PW91 run on Ti4CN3 (P4/mmm), S-on-N substitution (site 2 of 2), 1-in-12 replacement finished: DOS near E_F (about ±0.4 eV) = 0.374 states/eV per atom
DFT (PBE) run on rhenium (Cmcm) finished: DOS near E_F (about ±0.4 eV) = 0.851 states/eV per atom
DFT (PBEsol) run on MnP-type PdGe (Pnma), (010) surface, 3.5 Å film finished: DOS near E_F (about ±0.4 eV) = 0.577 states/eV per atom
WC run on Ti2NbN3 (P-1) finished: DOS near E_F (about ±0.4 eV) = 0.412 states/eV per atom
DFT-LDA run on yttrium hexaboride (Pm-3m), neutral C interstitial, supercell of 28 atoms finished: DOS near E_F (about ±0.4 eV) = 0.122 states/eV per atom
LDA+U run on molybdenum(IV) oxide (Fd-3m) finished: DOS near E_F (about ±0.4 eV) = 0.665 states/eV per atom
r2SCAN meta-GGA run on Ti3WAl8 (Amm2) finished: DOS near E_F (about ±0.4 eV) = 0.465 states/eV per atom
r2SCAN meta-GGA run on titanium iridium silicide (Ti3IrSi4) (Pm), Zn-on-Si substitution (site 1 of 4), 1-in-16 replacement finished: DOS near E_F (about ±0.4 eV) = 0.493 states/eV per atom